First-principles data

Formula & Space group & System & Method & Remark & Result \\
\hline
bixbyite-phase In2O3(111) after hydroxylation, with 3.4 OH/nm² in bridging positions & - & N atom (in C9H17N2Zr; bonded to 2 C and Zr) of the adsorbed product of the step O-H* + ZrCp(NMe2)3 → O-Zr(C5H5)(NMe2)2* + HNMe2, coverage 0.56 per nm² & HSE06 ΔSCF on r2SCAN+rVV10 geometries & not checked against measurements; the product may have lower forms & N 1s core-level binding-energy shift relative to N bonded to 2 C and Zr in gaseous ZrCp(NMe2)3, averaged over 3 such atoms -0.21 eV \\
initially bare Cu(110), then modified (added N: 16.7 per nm²) & - & recoil ejection of N from the surface, kick along the outward normal to the N atom, which has 4 N-Cu bonds to the surface and lies 0.05 Å below the highest atom, 0.72 nm² cell at 0 K, one trajectory after a recoil of 6.146 eV & r2SCAN molecular dynamics & - & attractive force drawing N back to the surface after 102.19 fs 0.13 eV/Å \\
reaction Al(acac)(CH3)* → Al(CH3)* + acac* on Al/Cu-terminated θ-CuAl2(101) & - & acac: acetylacetonate & harmonic transition-state theory on optB88-vdW//rev-vdW-DF2 & the same calculation in rev-vdW-DF2 missed its lab check on barriers; a much lower path may exist; DFT didn't follow the whole path & log10 of the rate constant of the forward reaction in s⁻¹ at 200 °C -1.1; log10 of the rate constant of the forward reaction in s⁻¹ at 300 °C 1.8; log10 of the rate constant of the forward reaction in s⁻¹ at 400 °C 3.8; log10 kb (s⁻¹ per site, unit coverages) at 300 °C 7.3 \\
reaction MoH2Cp2* → MoHCp2* + H* on Mo(321) precovered with 6.6 CO per nm² & - & 1.67 nm² cell & harmonic transition-state theory on RPBE//rev-vdW-DF2 & an adsorbate's ring lies on the surface, and has nearly left its metal; may be too fast, as any rise to the separated fragments isn't counted & log10 of the rate constant of the forward reaction in s⁻¹ at 200 °C 3.6; log10 of the rate constant of the forward reaction in s⁻¹ at 300 °C 5.3; log10 of the rate constant of the forward reaction in s⁻¹ at 400 °C 6.5 \\
RuAl(110) surface carrying 1.0 Cl atoms per nm² on its terrace & - & etch step *RuCl2 + *Cl → RuCl3(g) (the Ru is an adatom, and takes Cl from the terrace), 1.00 nm² cell & r2SCAN+rVV10 & not checked against measurements; r2SCAN+rVV10's magnetism here may be an artefact; the open-shell product is less sure & largest cumulative energy rise from any state to a later one on the reaction and desorption pathway 5.43 eV \\
NiSi & Pnma & pair of substitutional Ga on the Si site and off-centre substitutional O on the Ni site, MnP type structure, 96-site supercell, 1.96 Å apart, on lattice sites 2.36 Å apart, sharing no host neighbours, O beside 2 Si & RPBE on rescaled r2SCAN geometries & not checked against measurements; may include binding to the vacancy beside O & binding energy Eb (positive values indicate an attractive interaction) -0.202 eV \\
underdense amorphous InGaZnO4 of density 5.24 g/cm³ & - & O atom (bonded to 2 In, 1 Ga and 1 Zn; 3.05 Å from the defect) at an O vacancy with one H 2.1 Å away (charge -1; as H on metal; the missing O was bonded to 2 Ga and 1 Zn; the metals nearest to the vacant site are Ga at 1.4 Å, Ga at 1.4 Å, Zn at 1.9 Å, Ga at 3.8 Å and In at 3.8 Å) & HSE06 on r2SCAN geometries & such values missed their lab check; a learned potential made the glass; metals trap two of the electrons, and in HSE06 such forms are almost never as stable as charge +1 & oxygen-17 quadrupolar coupling C_Q -2.77 MHz \\
Y2Si2O7 (amorphous) & - & one Ne atom, at one cell's bottleneck, in a ring of 2 Y, 3 Si and 5 O atoms, centred 1.22 Å from the nearest atom of the undisturbed glass, closest contact Ne to O 2.34 Å, at the transition state & r2SCAN+rVV10 & a learned potential made the glass; bonds of the glass change & q_Bader(Ne) -0.05 e; greatest distance moved by any atom of the glass 1.24 Å; energy cost of deforming the glass 1.33 eV \\
the aqueous cleavage of the Si-O bond of Si(OH)3-OGe(OH)3 (a cluster model of SiGe's oxide) by HO2⁻ (keeping its O-O bond) & - & 3 further explicit waters, etchant at 1 mol/L, associative path & ωB97M-V/SMD//B3LYP-D4 & this method missed its lab check; the change with temperature is unreliable & Gibbs free energy of activation ΔG‡ at 80 °C for the greatest climb from the reactants or any previously reached minimum 55.6 kJ mol⁻¹; common logarithm of the transition-state theory (TST) rate per bond per second in 1 molar etchant at 80 °C 4.6 \\
hydroxylated monoclinic ZrO2(001), with 7.5 bridging OH per nm² & - & reaction O-Ti(NMe2)3* + H2O → O-Ti(NMe2)2(OH)* + HNMe2 (co-reactant's ligand exchange; following O-H* + Ti(NMe2)4 → O-Ti(NMe2)3* + HNMe2; the grafted Ti is bonded to two O and one OH of the surface), 1.07 nm² cell & r2SCAN+rVV10 & - & theoretical gap between the highest occupied and lowest unoccupied levels of the unreacted thin slab (surface states included) 2.52 eV; theoretical electronic gap of the thin slab model with its surface states in the TS structure 2.41 eV; theoretical thin-slab Eg including surface states after reaction and desorption of any gaseous byproduct 2.86 eV \\
a-HfO2 (6.7 OH/nm²) & - & N atom (in C6H18N3Zr; bonded to 2 C and Zr; one of 3 alike) of the adsorbed product of the step O-H* + Zr(NMe2)4 → O-Zr(NMe2)3* + HNMe2, coverage 0.84 per nm² & HSE06 ΔSCF on r2SCAN+rVV10 geometries & not checked against measurements; one small patch, and a learned potential made the glass; the product may have lower forms & N 1s binding energy shift with respect to N bound to 2 C and one Zr in gas-phase TDMAZr -1.03 eV \\
wet-etch step in which H2O2 cleaves the Al-N bond of Al(NH2)2(NH3)-NHAl(NH2)2(NH3), a cluster representing AlN, in water without breaking its own O-O bond & - & 3 further explicit waters, etchant at 1 mol/L, an alternative to the lowest path found, a path on which the metal first binds the new group & ωB97M-V/SMD//B3LYP-D4 & this method missed its lab check; the metal has fewer neighbors than in many solids, so may react far more easily than its film; the metal may hold too few waters; ωB97M-V's barriers on metals are below measured ones; forms with a further bridge, which can be much lower, were left out & Gibbs free energy of activation ΔG‡ at 25 °C for the greatest climb from the reactants or any previously reached minimum 57.5 kJ mol⁻¹ \\
3C-SiC & F-43m & Sn dopant on a C site, charge +2, 2 unpaired electrons, no free-carrier scattering & HSE06 (partly with r2SCAN force constants) + T-matrix and Boltzmann transport & the same calculation in r2SCAN missed its lab check on dopants that give free carriers; the defect's scattering is probably a little low; leaves out scattering by the defect's spin or reorientation; may not be converged in the phonon mesh; rough, as it's largely extrapolated to long waves; rough, as its electronic state depends on the k-points & phonon thermal conductivity at 300 K and a defect density of 1 × 10²¹ cm⁻³ 46.1 W/mK \\
H-covered InN(0001) surface & - & reaction H* → H(g) (desorption of a radical) at a surface In atom, H on three top atoms in four, 1.30 nm² cell & r2SCAN+rVV10 & not checked against measurements & energy change on desorption 2.53 eV \\
180° domain wall on the (010) plane of Pca2_1 Hf0.857La0.071Ta0.071O2 & - & with the tetragonal pattern reversed and the polar layers in register, which is locally Pbca, one random arrangement of 168 sites & HSE06 on r2SCAN+rVV10 geometries & not checked against measurements & EDW -32 mJ/m² \\
zinc-blende GaP & F-43m & Mg on Ga's site next to S on P's site, charge 0, atom: P with 3 Ga at 2.32 to 2.34 Å and 1 Mg at 2.45 Å, 2.5 Å from the defect & HSE06 ΔSCF on r2SCAN geometries & such values missed their lab check, which had only other elements; one k-point can split like atoms by about 0.3 eV & ΔEB(P 2p) relative to the perfect crystal -0.54 eV \\